{"compound": "Ru(101̄0) + 8.7 F/nm² (adsorbed on the bare surface)", "system": "reaction 1/2 F2(g) → F(surface), 0.92 nm² cell", "method": "RPBE//r2SCAN+rVV10", "remark": "r2SCAN+rVV10 missed its lab check; its electronic state is in doubt; r2SCAN+rVV10's magnetism here may be an artefact", "average ΔE of reaction over the coverage range from zero to the present coverage [eV]": -2.81, "ΔE_r averaged over the coverage interval starting at 6.5 nm⁻² and ending at this coverage [eV]": -2.46}
{"compound": "a single Mn adatom at a B step (with a triangular microfacet) of Rh(111)", "method": "transition-state theory on r2SCAN+rVV10 with PBEsol's prefactor", "remark": "this method missed its lab check on barriers; the slab's magnetism may be an artefact", "hop-over (roll-over) step-descent rate per path at 25 °C [s⁻¹]": 56, "hop-over (roll-over) step-descent rate per path at 100 °C [s⁻¹]": 7600, "hop-over (roll-over) step-descent rate per path at 250 °C [s⁻¹]": 2e+06, "hop-over (roll-over) step-descent rate per path at 400 °C [s⁻¹]": 4.6e+07}
{"compound": "OH-terminated α-Al₂O₃(11̄02) with terminal and bridging OH densities of 4.1 and 4.1 nm⁻², respectively", "system": "surface Al atom (bonded to 5 O, and to O of the adsorbate; 1.6 Å below the adsorbate-free surface's top heavy atom) beside intact adsorbed EtOH, coverage 0.82 per nm²", "method": "r2SCAN ΔSCF on r2SCAN+rVV10 geometries", "remark": "its calibration, in a metal, may not carry over", "Al 2p3/2 BE (vs. E_vac of the adsorbate-free surface, one-point calibration to experiment) [eV]": 79.23}
{"compound": "planar-constrained hexagonal h-GaN with 16.7% of the cations replaced by Mg and 16.7% by Si", "system": "clamped to the wurtzite phase's (0001) plane at -2% biaxial strain, one quasi-random Ga32Mg8Si8N48 cell", "method": "r2SCAN+rVV10", "remark": "not checked against measurements", "a-axis length [angstrom]": 3.102, "c-axis lattice constant [angstrom]": 5.272}
{"compound": "bare monoclinic HfO2(-111)", "system": "recoil ejection of O from the surface, kick along the outward normal to the O atom, which has 4 O-Hf bonds to the surface and lies 1.94 Å below the highest atom, 1.31 nm² cell at 0 K, one trajectory after a recoil of 13.7 eV", "method": "r2SCAN molecular dynamics", "normal kinetic energy of the O atom at 4.26 fs [eV]": 12.37, "normal kinetic energy of the O atom at 8.87 fs [eV]": 10.03, "normal kinetic energy of the O atom at 13.15 fs [eV]": 7.82, "normal kinetic energy of the O atom at 19.19 fs [eV]": 5.38, "normal kinetic energy of the O atom at 26.17 fs [eV]": 4.22, "normal kinetic energy of the O atom at 32.69 fs [eV]": 3.27}
{"compound": "AlN (aluminium nitride)", "system": "interstitial H atom next to a Li-on-Al substitution, charge 0, spin 1/2, about Cs symmetry, nucleus: N with 3 Al at 1.89 to 1.93 Å and 1 Li at 2.10 Å, with the most spin", "method": "HSE06", "smallest-magnitude principal value of the ¹⁴N hyperfine tensor [MHz]": -15.5, "intermediate-magnitude principal value of the ¹⁴N hyperfine tensor [MHz]": -15.7, "¹⁴N HFC tensor principal value of greatest magnitude [MHz]": 90.1, "core polarisation term of the ¹⁴N isotropic HFCC [MHz]": -34.7}
{"compound": "rutile GeO2", "space_group": "P42/mnm", "system": "Cd on Ge's site, charge -1, spin 1/2, about D2h symmetry", "method": "HSE06", "total spin population on the Cd atoms [electrons]": 0.19, "total spin population on the Ge atoms [electrons]": -0.01, "total spin population on the O atoms [electrons]": 0.82}
{"compound": "a-La₂Si₂O₇", "system": "reaction La-O + NH3 → La-NH2 + H-O of one molecule with one La-O bond, at one 2.43 Å bond picked as typical, with the attacked La bonded to 8 O, and the leaving O to 1 Si and 2 La at angles of 108° and 157° to the bond", "method": "r2SCAN+rVV10", "remark": "a learned potential made the glass; a higher saddle may lie on the way", "calculated zone-center band gap of the transition-state supercell [eV]": 4.56}
{"compound": "O vacancy close to the In₀.₅Ga₀.₅As(110)/Al₂O₃ interface", "system": "2.5 Å into the amorphous Al2O3 from interface 2, the lower (110) face of In0.5Ga0.5As against Al2O3, at a site bonded to 3 Al", "method": "HISS", "remark": "one site in one model; one charge is only metastable; includes a wider rearrangement of the stack; not converged with the cell's size; a lower structure may be missing; the same calculation in HSE06 missed its lab check", "E(+2/+1) − E_V, with E_V of In₀.₅Ga₀.₅As [eV]": 1.00}
{"compound": "Mg-doped rock-salt CaO (4 Mg replacing Ca in 16 formula units)", "system": "one quasi-random cell, stress-free, space group Cm, pseudocubic axes a ≤ b ≤ c, single domain at 0 K and fixed strain", "method": "PBEsol", "remark": "not checked against measurements; seems to include a switch that may be irreversible", "effective k value along c over ±1 MV/cm": 48.6, "induced polarization P_ind at E = 1 MV/cm (along c, stiffer polarity) [μC cm⁻²]": 1.88, "energy storage density at 1 MV/cm in the stiffer direction along the c axis [J/cm³]": 0.89, "P_ind (1 MV/cm, c axis, softer polarity) [μC cm⁻²]": 6.54, "energy storage density at 1 MV/cm in the softer direction along the c axis [J/cm³]": 0.98}
{"compound": "β-trisilicon tetranitride", "system": "interstitial Ta atom, net spin 2 μB at charge +1 and 1 μB at charge 0", "method": "HISS", "remark": "such values missed their lab check", "reorganization energy in charge state +1, from the optimized geometry of charge state 0 [eV]": 0.67, "Huang-Rhys parameter for charge state +1, from the relaxed geometry of charge state 0": 9.2, "effective harmonic phonon energy of the q = +1 potential energy curve in the +1/0 configuration coordinate diagram [meV]": 62, "reorganization energy in charge state 0, from the optimized geometry of charge state +1 [eV]": 0.62, "Huang-Rhys parameter for charge state 0, from the relaxed geometry of charge state +1": 8.7, "effective harmonic phonon energy of the q = 0 potential energy curve in the +1/0 configuration coordinate diagram [meV]": 58}
{"compound": "zinc-blende ZnS", "space_group": "F4̄3m", "system": "B diffusing interstitially, path: the lowest for long-range travel, charge -1", "method": "PBEsol", "remark": "a rival form or path lies close; not checked against measurements", "migration volume (positive if pressure raises the barrier) [Å3]": -0.6, "minimum ∂E_m/∂ε_biax over orientations, (001) plane, tensile strain positive [meV/%]": -80, "dE_m/dε for in-plane biaxial strain, (001) plane (ε > 0 in tension, max. over orientations) [meV/%]": 93, "minimum strain derivative of the migration barrier over orientations, uniaxial stress along [110] (tensile strain positive) [meV/%]": -87, "maximum strain derivative of the migration barrier over orientations, uniaxial stress along [110] (tensile strain positive) [meV/%]": 61}
{"compound": "free-standing ZrO₂ slab (parent phase: monoclinic P21/c, orientation: (1̄11), cation layers: 6)", "system": "with 2 H2O taken up on each face, doped with 1 Al for Zr and 1 interstitial H per 44 Å² cell, dopants in the middle layers", "method": "r2SCAN on r2SCAN+rVV10 geometries", "remark": "not checked against measurements; sensitive to the arrangement of H", "magnitude of the doping-induced change in the vacuum-level step [eV]": 0.25}
{"compound": "Cl dopant at the O site of amorphous In-Zn-O with cation ratio In:Zn = 5:1", "method": "HISS", "remark": "a learned potential made the glass; not checked against measurements; the sites that gave a value needn't be typical; some of the neutral vacancies are shallow in r2SCAN, and may ionise in a larger cell", "standard deviation over sites of the Fermi level, counted upwards from the conduction band minimum, at which the ion takes two electrons and parts into a neutral O vacancy and a distant ion (charge +1) [eV]": 0.59}
{"compound": "oxygen vacancy near the a-SiO₂/β-Ga₂O₃(2̄01) interface", "system": "6.1 Å into the β-Ga2O3 from interface 1, total charge 0, reaction: the O vacancy + H2 → 2 H on its cations", "method": "r²SCAN", "remark": "one path at one site in one model; the H2 is bound to the site; the start is hardly a minimum; not checked against measurements", "E_TS − E_IS [eV]": 0.02, "ΔE = E_final − E_initial [eV]": -1.61}
{"compound": "amorphous In-Ga-Zn oxide (In:Ga:Zn = 2:1:3)", "system": "O atom (bonded to 1 In and 3 Zn at 1.93 to 2.20 Å), defect-free, quenched sample 7", "method": "r2SCAN with semicore states", "remark": "such values missed their lab check; a learned potential made the glass", "¹⁷O quadrupole coupling constant (C_Q) [MHz]": -1.67}
{"compound": "FeAl (iron monoaluminide)", "space_group": "Pm3̄m", "system": "in shear on (110) along [001], other stresses relaxed", "method": "r²SCAN", "remark": "a lower, probably false magnetic state was set aside; run without spin, though a magnetic state lies lower at the highest stress", "energy increase ΔE relative to the unsheared crystal at 1.4% shear strain [meV atom⁻¹]": 1.1, "energy increase ΔE relative to the unsheared crystal at 3.5% shear strain [meV atom⁻¹]": 7.1, "energy increase ΔE relative to the unsheared crystal at 7% shear strain [meV atom⁻¹]": 27.9, "energy increase ΔE relative to the unsheared crystal at 10.5% shear strain [meV atom⁻¹]": 61.4, "energy increase ΔE relative to the unsheared crystal at 14% shear strain [meV atom⁻¹]": 105.3}
{"compound": "thermal ALD of Ir on Ir(211) from Ir(cod)Cp, then O2", "system": "doses: 10 Pa for 2 s then 100 Pa for 10 s, with 5 s purges, cod: 1,5-cyclooctadiene", "method": "a mean-field microkinetic model on r2SCAN+rVV10//rev-vdW-DF2 (worse than guessing on published processes)", "remark": "this model missed its lab check; every site acts as a step edge in the model; the precursor already loosens a ligand as it lands; the model has no sink for the precursor's carbon, so any that stays limits growth; crowding rests on a rough rule; no growth of Ir, with solid IrO2 favoured; that may be false, as this functional puts deposition too far uphill", "net growth per cycle (GPC) of Ir at 200 °C [atoms/nm²]": 0.00, "net growth per cycle (GPC) of Ir at 300 °C [atoms/nm²]": 0.00}
{"compound": "stack of two antiparallel CaI₂ monolayers slipping from the AbC AcB to the AbC BaC stacking sequence", "system": "sites lettered from the bottom, anions in capitals", "method": "r2SCAN+rVV10", "remark": "this method missed its lab check", "Frenkel–Kontorova soliton width for a shear wall [nm]": 3.09}
{"compound": "GaP (gallium monophosphide)", "system": "Be-on-Ga substitution, charge -1, Td symmetry, local vibrational mode: the 3rd highest of 3, mostly of atoms other than the defect's Be, 3-fold degenerate, in a phonon gap", "method": "r²SCAN", "kinetic energy fraction of the mode localised on the largest contributor of the 4 P neighbours at 2.22 Å from the defect Be": 0.12, "squared amplitude of the normalized mass-weighted eigenvector on a P atom 2.22 Å from the defect Be, 2nd largest of 4 such values": 0.11, "3rd highest kinetic energy distribution (KED) fraction among the 4 phosphorus atoms 2.22 Å from the defect's beryllium": 0.11, "4th highest kinetic energy distribution (KED) fraction among the 4 phosphorus atoms 2.22 Å from the defect's beryllium": 0.10, "proportion of the vibrational mode's kinetic energy localised on the beryllium of the defect": 0.09, "kinetic energy distribution (KED) fraction for one gallium atom in the vicinity of the defect": 0.04}
{"compound": "Sr and Si co-doped wurtzite GaN (25% and 25% of cation sites, respectively)", "system": "stress-free, one quasi-random Ga24Sr12Si12N48 cell, single domain", "method": "HSE06", "remark": "the same calculation in r2SCAN+rVV10 missed its lab check", "piezoelectric strain constant d31 [pm/V]": -2.1, "piezoelectric strain constant d15 [pm/V]": 0.0}
{"compound": "Tm-doped, O-deficient tetragonal ZrO₂ (P42/nmc) with Tm on 6.25% of cation sites and compensating vacancies on 1.56% of O sites", "system": "stress-free, one quasi-random Zr30Tm2O63 cell", "method": "PBEsol", "remark": "the same calculation in r2SCAN+rVV10 missed its lab check", "tr(ε^S)/3 (static, relative)": 43.3, "lowest eigenvalue of the clamped static dielectric tensor": 22.3, "median principal value of the static relative permittivity tensor, constant strain": 53.0, "largest principal static ε_r at constant strain": 54.6}
{"compound": "gas-phase reaction CoCp2 + Si(OCH3)(OSiH3)3 → Co(CH3O)Cp + Si(OSiH3)3(cyclo[CHCHCHCHCH])", "system": "second reactant: a molecular model of a methoxy group; surface modeled: silica", "method": "PW6B95-D3(BJ)//ωB97X-D3(BJ)", "remark": "not checked against measurements; the saddle lies below the separated products; another of the model's groups binds in the highest saddle, which may lie too low", "ΔH‡(298 K) from separated reactants on the quartet surface [kJ mol⁻¹]": 114.2}
{"compound": "V_O near the SiO₂/GaN interface on the polar faces of GaN", "system": "3.0 Å into the amorphous SiO2 from interface 1, the Ga face, (0001), of GaN against SiO2, total charge 0, reaction: among the atoms of Si-Si + a free H atom, a step that breaks Ga-O and forms Si-H", "method": "r²SCAN", "remark": "one path at one site in one model; a more direct path may be much lower; the start was held apart, and is no minimum; a doubtful saddle; no saddle lies above both ends; not checked against measurements", "E_TS − E_IS [eV]": 0.00}